First-principles data

crystal	symmetry	theory	400–700 nm absorption cross section per volume of a sphere in water in the small-particle limit [μm²/μm³]	700–1350 nm absorption cross section per volume of a sphere in water in the small-particle limit [μm²/μm³]
SrIr<sub>6</sub>In<sub>12</sub>	#166	r²SCAN	18	6.7
La<sub>3</sub>Pt<sub>4</sub>Ge<sub>4</sub>	#71	r²SCAN	17	8.8
Zr<sub>5</sub>Fe<sub>3</sub>	#123	r²SCAN	13	4.1
Sr<sub>2</sub>MgRh<sub>4</sub>Ge<sub>3</sub>	#115	r²SCAN	21	5.6